DFT results

Q: What does PBEsol ΔSCF on r²SCAN+rVV10 geometries give for a C atom (bonded to H, 2 C and Hf, and to Hf of the surface) of intact adsorbed HfCp(NMe2)3 on hydroxylated monoclinic HfO2 (001) facet with 7.6 μ-OH groups per nm² (coverage 0.95 per nm²) (remark: its lab check passed, but had no case like this; partly dissociated, with a bond stretched by over 18%; at best metastable, as a reacted form is lower)?
A: The core-level C 1s binding energy (from the vacuum level of the adsorbate-free surface, calibrated to one measured line) is 288.75 eV.

Q: What does HSE06 ΔSCF on r²SCAN+rVV10 geometries give for a C atom (bonded to 3 C) of intact adsorbed Pt(MeCp)Me3 on bare Ge(100) p(2×2) surface with tilted dimers (coverage 0.78 per nm²) (remark: its lab check passed, but had no case like this; partly dissociated, with a bond stretched by over 18%; at best metastable, as a reacted form is lower; less sure, as electrons probably drifted into a level that the hole pulls down)?
A: The core-level C 1s binding energy (from the vacuum level of the adsorbate-free surface, calibrated to one measured line) is 289.35 eV.

Q: What does HSE06 ΔSCF on r²SCAN+rVV10 geometries give for a C atom (in C5H9N2, which has no bond to the surface; bonded to H, C and N; one of 2 alike) of reacted 1,3-dimethylimidazol-2-ylidene (turned into C5H9N2 (with H from the slab, with no bond to the surface)) on hydroxylated anatase TiO2(001), with 4.7 terminal OH per nm² (coverage 0.78 per nm²) (remark: the real surface's full reconstruction is left out; other products may be lower)?
A: The core-level C 1s binding energy (from the vacuum level of the adsorbate-free surface, calibrated to one measured line) is 292.53 eV.

Q: What does HSE06 ΔSCF on r²SCAN+rVV10 geometries give for a C atom (in CH5InN; bonded to 3 H and In) of the adsorbed product of the step O-InMe2* + NH3 → O-InMe(NH2)* + CH4 (earlier: InMe3 binds at O-H and loses Me as CH4) on α-cristobalite SiO2(101) with 4.9 single silanols per nm² (coverage 0.61 per nm²) (remark: its lab check passed, but had no case like this; the product may have lower forms)?
A: The core-level C 1s binding energy (from the vacuum level of the adsorbate-free surface, calibrated to one measured line) is 290.15 eV.

Task: estimate the HSE06 ΔSCF on r²SCAN+rVV10 geometries result for a C atom (bonded to H and 2 C, and to N of the surface) of intact adsorbed RuCp2 on bare GaN(10-10) (coverage 1.01 per nm²) (remark: its lab check passed, but had no case like this; partly dissociated, with a bond stretched by over 18%).
Answer: core-level C 1s binding energy (from the vacuum level of the adsorbate-free surface, calibrated to one measured line) 290.62 eV

Task: estimate the RPBE ΔSCF on r²SCAN+rVV10 geometries result for a C atom (in a molecule with no bond to the surface; bonded to 2 H, N and C; one of 3 alike) of intact adsorbed NEt3 on bare Cu(111) (coverage 1.14 per nm²) (remark: its lab check passed, but had no case like this; a charge-transfer final state, so the main line may lie higher).
Answer: core-level C 1s binding energy (from the Fermi level, calibrated to one measured line) 285.34 eV

Task: estimate the r²SCAN ΔSCF on r²SCAN+rVV10 geometries result for a C atom (in C2H5Zn; bonded to 3 H and C) of the adsorbed product of the step ZnEt2 → ZnEt* + Et* on bare AlN(10-10) surface (coverage 1.08 per nm²) (remark: its lab check passed, but had no case like this; the product may have lower forms).
Answer: core-level C 1s binding energy (from the vacuum level of the adsorbate-free surface, calibrated to one measured line) 290.11 eV

Task: estimate the r²SCAN ΔSCF on r²SCAN+rVV10 geometries result for a C atom (bonded to 3 H and C; one of 4 alike) of intact adsorbed Hf(NEtMe)4 on hydroxylated monoclinic ZrO2(-111), with 4.5 bridging OH per nm² (coverage 0.75 per nm²) (remark: its lab check passed, but had no case like this; at best metastable, as a reacted form is lower; a bond of the surface opens).
Answer: core-level C 1s binding energy (from the vacuum level of the adsorbate-free surface, calibrated to one measured line) 289.37 eV

Q: What does r²SCAN ΔSCF on r²SCAN+rVV10 geometries give for a C atom (bonded to 2 H, N and C) of intact adsorbed (3-dimethylaminopropyl)dimethylindium on amorphous InGaZnO4 bearing 6.9 OH groups per square nanometer (coverage 0.86 per nm²) (remark: its lab check passed, but had no case like this; one small patch, and a learned potential made the glass; the surface is metastable, as it has a lower form; partly dissociated, with a bond stretched by over 18%; a bond of the surface opens)?
A: The core-level C 1s binding energy (from the vacuum level of the adsorbate-free surface, calibrated to one measured line) is 290.34 eV.

Task: estimate the PBEsol ΔSCF on r²SCAN+rVV10 geometries result for a C atom (bonded to 2 F, and to O of the surface) of intact adsorbed CF2 on hydroxylated MgO(111), with 13.1 bridging OH per nm² (coverage 1.09 per nm²) (remark: its lab check passed, but had no case like this; at best metastable, as a reacted form is lower).
Answer: core-level C 1s binding energy (from the vacuum level of the adsorbate-free surface, calibrated to one measured line) 291.55 eV

Task: estimate the PBEsol ΔSCF on r²SCAN+rVV10 geometries result for a C atom (in C8H20N2Si; bonded to 3 H and C; one of 4 alike) of reacted SiH2(NEt2)2 (split into C8H20N2Si (on Ir) and 2 × H (on Ir)) on clean Ir(111) (coverage 0.63 per nm²) (remark: its lab check passed, but had no case like this; other products may be lower; a charge-transfer final state, so the main line may lie higher).
Answer: core-level C 1s binding energy (from the Fermi level, calibrated to one measured line) 284.75 eV

Task: estimate the PBEsol ΔSCF on r²SCAN+rVV10 geometries result for a C atom (bonded to 3 C and N; C-C 1.53 Å, C-N 1.56 Å) of intact adsorbed SiH2(NHtBu)2 on bare β-Si3N4(0001) (coverage 0.67 per nm²) (remark: its lab check passed, but had no case like this; the surface is metastable, as it has a lower form; partly dissociated, with a bond stretched by over 18%; at best metastable, as a reacted form is lower).
Answer: core-level C 1s binding energy (from the vacuum level of the adsorbate-free surface, calibrated to one measured line) 292.16 eV

Task: estimate the PBEsol ΔSCF on r²SCAN+rVV10 geometries result for a C atom (bonded to O and 2 C) of intact adsorbed acetylacetone (enol) on hydroxyl-terminated wurtzite ZnO(0001) with bridging OH at a surface density of 5.6 nm⁻² (coverage 0.92 per nm²) (remark: the slab has an unscreened polarization field; the slab's own field lowers the top's lines by roughly 0.2 eV against the substrate's; at best metastable, as a reacted form is lower; a bond of the surface opens; less sure, as electrons probably drifted into a level that the hole pulls down).
Answer: core-level C 1s binding energy (from the vacuum level of the adsorbate-free surface, calibrated to one measured line) 289.85 eV

Task: estimate the RPBE ΔSCF on r²SCAN+rVV10 geometries result for a C atom (bonded to 3 H and C; one of 2 alike) of intact adsorbed acetylacetone (enol) on clean Pd(111) (coverage 0.95 per nm²) (remark: its lab check passed, but had no case like this).
Answer: core-level C 1s binding energy (from the Fermi level, calibrated to one measured line) 284.31 eV

Q: What does r²SCAN ΔSCF on r²SCAN+rVV10 geometries give for a C atom (bonded to 3 H and N, and to Ti of the surface; one of 2 alike) of intact adsorbed Ta(NMe2)5 on bare C54-TiSi2(001) (coverage 0.64 per nm²) (remark: its lab check passed, but had no case like this; the thin slab distorts; the surface is metastable, as it has a lower form; at best metastable, as a reacted form is lower)?
A: The core-level C 1s binding energy (from the Fermi level, calibrated to one measured line) is 285.90 eV.

Task: estimate the PBEsol ΔSCF on r²SCAN+rVV10 geometries result for a C atom (bonded to 2 H, N and C; C-N 1.45 Å, C-C 1.53 Å) of intact adsorbed Zr(NEtMe)4 on clean Ru(0001) (coverage 0.63 per nm²) (remark: its lab check passed, but had no case like this; the hole is probably overscreened in this small cell; a charge-transfer final state, so the main line may lie higher).
Answer: core-level C 1s binding energy (from the Fermi level, calibrated to one measured line) 286.04 eV

Q: What does r²SCAN ΔSCF on r²SCAN+rVV10 geometries give for a C atom (bonded to O and W, and to 2 Ta of the surface; one of 2 alike) of intact adsorbed W(CO)6 on distorted, bare (100) slab of cubic TaN (coverage 0.65 per nm²) (remark: its lab check passed, but had no case like this; the thin slab distorts; the surface is metastable, as it has a lower form; a lower magnetic state wasn't used; the slab is probably too thin, so it may be 0.4 eV off)?
A: The core-level C 1s binding energy (from the Fermi level, calibrated to one measured line) is 284.45 eV.

Q: What does r²SCAN ΔSCF on r²SCAN+rVV10 geometries give for a C atom (bonded to H, 2 C and Ru; C-C 1.41 to 1.43 Å, C-Ru 2.27 Å; one of 5 alike) of intact adsorbed RuCp2 on clean Rh(111) (coverage 1.01 per nm²) (remark: its lab check passed, but had no case like this; partly dissociated, with a bond stretched by over 18%; at best metastable, as a reacted form is lower)?
A: The core-level C 1s binding energy (from the Fermi level, calibrated to one measured line) is 284.50 eV.

Task: estimate the r²SCAN ΔSCF on r²SCAN+rVV10 geometries result for a C atom (in C12H27HfO3; bonded to O and 3 C; one of 3 alike) of reacted Hf(OtBu)4 (split into C12H27HfO3 (on O) and C4H9O (on Mo)) on Mo(110) with half a monolayer of O adsorbed at three-fold hollows in a (2×1) pattern (coverage 0.55 per nm²) (remark: its lab check passed, but had no case like this; other products may be lower).
Answer: core-level C 1s binding energy (from the Fermi level, calibrated to one measured line) 286.31 eV

Q: What does r²SCAN ΔSCF on r²SCAN+rVV10 geometries give for a C atom (in C6H15O3Ti; bonded to H, O and 2 C; one of 2 alike) of the adsorbed product of the step O-Ti(OiPr)3* + H2O → O-Ti(OH)(OiPr)2* + iPrOH (earlier: Ti(OiPr)4 binds at O-H and loses OiPr as iPrOH) on amorphous Ta2O5 bearing 4.7 OH groups per square nanometer (coverage 0.79 per nm²) (remark: its lab check passed, but had no case like this; one small patch, and a learned potential made the glass; the surface is metastable, as it has a lower form; the product may have lower forms)?
A: The core-level C 1s binding energy (from the vacuum level of the adsorbate-free surface, calibrated to one measured line) is 290.81 eV.

Task: estimate the r²SCAN ΔSCF on r²SCAN+rVV10 geometries result for a C atom (bonded to 3 H and N; one of 8 alike) of intact adsorbed Hf(NMe2)4 on bare NiSi(010), in the setting Pnma, whose b is the shortest axis (coverage 0.44 per nm²) (remark: its lab check passed, but had no case like this; the thin slab distorts; the surface is metastable, as it has a lower form; partly dissociated, with a bond stretched by over 18%; a charge-transfer final state, so the main line may lie higher).
Answer: core-level C 1s binding energy (from the Fermi level, calibrated to one measured line) 286.02 eV

Task: estimate the r²SCAN ΔSCF on r²SCAN+rVV10 geometries result for a C atom (bonded to 3 H and Al; one of 3 alike) of intact adsorbed AlMe3 on Si(100)-(2×1) with one NH2 and one H coadsorbed on each dimer in a non-alternating arrangement along the row (coverage 0.85 per nm²) (remark: its lab check passed, but had no case like this).
Answer: core-level C 1s binding energy (from the vacuum level of the adsorbate-free surface, calibrated to one measured line) 287.06 eV

Q: What does PBEsol ΔSCF on r²SCAN+rVV10 geometries give for a C atom (bonded to N and 3 C) of intact adsorbed Ta(NtBu)(NEt2)3 on amorphous Al2O3 bearing 7.2 OH groups per square nanometer (coverage 0.45 per nm²) (remark: its lab check passed, but had no case like this; one small patch, and a learned potential made the glass; the surface is metastable, as it has a lower form; at best metastable, as a reacted form is lower)?
A: The core-level C 1s binding energy (from the vacuum level of the adsorbate-free surface, calibrated to one measured line) is 290.39 eV.

Task: estimate the r²SCAN ΔSCF on r²SCAN+rVV10 geometries result for a C atom (bonded to 3 H and C; 3.4 Å above the adsorbate-free surface's top heavy atom) of intact adsorbed AlEt3 on clean Co(0001) (coverage 1.19 per nm²) (remark: its lab check passed, but had no case like this; partly dissociated, with a bond stretched by over 18%; at best metastable, as a reacted form is lower).
Answer: core-level C 1s binding energy (from the Fermi level, calibrated to one measured line) 284.50 eV

Q: What does PBEsol ΔSCF on r²SCAN+rVV10 geometries give for a C atom (in C4H10Ga; bonded to 3 H and C; one of 2 alike) of the adsorbed product of the step GaEt3 → GaEt2* + Et* on bare TiN(100) surface (coverage 0.86 per nm²) (remark: its lab check passed, but had no case like this; the product may have lower forms; the hole is probably overscreened in this small cell; a charge-transfer final state, so the main line may lie higher)?
A: The core-level C 1s binding energy (from the Fermi level, calibrated to one measured line) is 285.50 eV.

Q: What does PBEsol ΔSCF on r²SCAN+rVV10 geometries give for a C atom (in C6H5CoO; bonded to O and Co, and to 3 Ti of the surface) of the adsorbed product of the step CoCp(CO)2 → Co(C5H5)(CO)* + CO* on bare Ti(0001) (coverage 0.84 per nm²) (remark: its lab check passed, but had no case like this; the product may have lower forms)?
A: The core-level C 1s binding energy (from the Fermi level, calibrated to one measured line) is 284.28 eV.

Q: What does r²SCAN ΔSCF on r²SCAN+rVV10 geometries give for a C atom (in C2H5S; bonded to 3 H and C) of reacted EtSH (split into C2H5S (on Y) and H (on O)) on bixbyite (Ia-3) Y2O3 with a hydroxylated (111) face carrying bridging OH at an areal density of 3.1 nm⁻² (coverage 0.52 per nm²) (remark: its lab check passed, but had no case like this; other products may be lower)?
A: The core-level C 1s binding energy (from the vacuum level of the adsorbate-free surface, calibrated to one measured line) is 289.12 eV.

Q: What does PBEsol ΔSCF on r²SCAN+rVV10 geometries give for a C atom (in C2H5; bonded to 3 H and C) of the adsorbed product of the step ZnEt2 → ZnEt* + Et* on clean Pt(111) (coverage 0.94 per nm²) (remark: its lab check passed, but had no case like this; the program warned about the relaxation's electronic state; the product may have lower forms)?
A: The core-level C 1s binding energy (from the Fermi level, calibrated to one measured line) is 283.48 eV.

Q: What does HSE06 ΔSCF on r²SCAN+rVV10 geometries give for a C atom (in C4H12N2Zr; bonded to 3 H and N; one of 4 alike) of the adsorbed product of the step O-H* + O-Zr(NMe2)3* → (O)2Zr(NMe2)2* + HNMe2 (earlier: Zr(NMe2)4 binds at O-H and loses NMe2 as HNMe2) on hydroxylated (0001) slab of hexagonal La2O3 (OH coverage: 10.0 nm⁻²) (coverage 0.83 per nm²) (remark: its lab check passed, but had no case like this; one of several forms of this termination; the surface is metastable, as it has a lower form; the product may have lower forms; a little less sure, as it converged slowly)?
A: The core-level C 1s binding energy (from the vacuum level of the adsorbate-free surface, calibrated to one measured line) is 289.18 eV.